Task: estimate the GGA-PBEsol result for a (0001)-oriented film of Cu3Sn (ca. 8 Å thick, outermost tin exchanged for aluminum).
Answer: work function Φ 4.82 eV

Q: What does HSE give for neutral Cu on the Ni site (Cu_Ni) in NiCu3 (I4/mmm) (32-atom cell, Cu-rich growth conditions) (remark: doubtful: it includes the strain energy of another functional's geometry)?
A: The energy of formation is 0.06 eV.

Q: What does SevenNet-l3i5 (machine-learned potential) give for CaMg2Cu2 (C2/m)?
A: The heat of formation is -0.10 eV per atom.

Q: What does r²SCAN+rVV10 give for MgLa2Rh4Si3 (P-4m2)?
A: The DOS within ~0.4 eV of E_F is 0.562 states/eV per atom.

Task: estimate the GGA-PBEsol result for Pd4Cu3InSn (Cm).
Answer: B_0 162 GPa

Task: estimate the r²SCAN result for ordered GaTe0.5S2.5 (P1) (remark: doubtful: two programs disagree under PBEsol).
Answer: V/N 26.4 Å³/atom

Q: What does LDA give for Nb substituting for Ir (Nb_Ir) (site 1 of 2) in TaIr (Pmma) (1 out of 12)?
A: The DOS within ~0.4 eV of E_F is 0.793 states/eV per atom.

Task: estimate the MS-B86bl result for a neutral Ge-on-Sn antisite in SnGe6Si (R3) (32-atom cell).
Answer: DOS within ~0.4 eV of E_F 0.149 states/eV per atom

Q: What does GGA-PBEsol give for ordered Sn0.25Ge0.75(110) surface (Imm2) (d_slab = 11.9 Å, hydrogen termination)?
A: The surface energy referenced to the bulk and molecular H2 is 0.429 J m-2.

Q: What does GGA-PBEsol give for Ta2IrGa3 (P6_3/mmc)?
A: The DOS within ~0.4 eV of E_F is 0.485 states/eV per atom.

Q: What does LDA give for MoSi7C8 (P3m1)?
A: The DOS within ~0.4 eV of E_F is 0.116 states/eV per atom.

Task: estimate the HSE result for scheelite zirconium germanate.
Answer: theoretical energy band gap 5.85 eV

Q: What does r²SCAN+SOC give for a neutral Ga-on-Ti antisite (next to 10 Ga and 2 Ti) in Ti3Ga5 (Pmmm) (32-atom cell, Ga-rich) (remark: doubtful: it includes the strain energy of another functional's geometry)?
A: The energy of formation is 0.92 eV.

Q: What does WC give for Se substituting for O (Se_O) (site 1 of 3) in n = 2 Ruddlesden–Popper Sr3Ti2O7 (1 out of 28) (remark: doubtful: it includes the strain energy of another functional's geometry)?
A: The substitution energy E_sub is 5.81 eV.

Task: estimate the SCAN+rVV10 result for ordered Mg0.25Cd0.5Hg0.25Te (I-4).
Answer: V/N 34.0 Å³/atom

Task: estimate the HSE result for the (10-10) surface of Ag5Se (P-62m) (13.1 Å film).
Answer: work function Φ 4.97 eV

Task: estimate the GGA-PBEsol result for V3C (Pnma).
Answer: DOS within ~0.4 eV of E_F 0.803 states/eV per atom

Task: estimate the GGA-PBEsol result for a neutral Bi interstitial in Cs4Ag2PBi (Amm2) (32-atom cell).
Answer: theoretical largest eigenvalue gap in the neighborhood of the Fermi level 0.424 eV and theoretical energy gap between occupied and unoccupied states 0.000 eV

Q: What does r²SCAN+rVV10 give for Ge substituting for In (Ge_In) (site 4 of 4) in In6NP5 (Pmm2) (1 out of 12)?
A: The theoretical energy gap between occupied and unoccupied states is 0.000 eV.

Task: estimate the r²SCAN result for Nb substituting for Ca (Nb_Ca) in fluorite calcium fluoride (x_Nb = 7.69%) (remark: doubtful: a missing or small moment may come from starting with too little spin, or none).
Answer: net spin magnetisation per cell 1 μB and largest on-site spin moment 0.690 μB

Task: estimate the LAK result for HfZrAl4 (F-43m).
Answer: DOS within ~0.4 eV of E_F 0.314 states/eV per atom

Q: What does HSE12s give for Ti4VGe3 (I4/mcm)?
A: The DOS within ~0.4 eV of E_F is 0.509 states/eV per atom.

Q: What does GGA-PBEsol give for Au8Cu6InGa (Cmmm)?
A: The heat of formation is -0.09 eV per atom.

Task: estimate the TM result for Pt substituting for Ru (Pt_Ru) in WC-type ruthenium monoboride (1 out of 18) (remark: doubtful: it includes the strain energy of another functional's geometry).
Answer: substitution energy E_sub 0.87 eV